Computed values

## Ca₂PtSi₃ (calcium platinum silicide) [No. 191], (10-12) surface
r2SCAN results
work function: 3.13 eV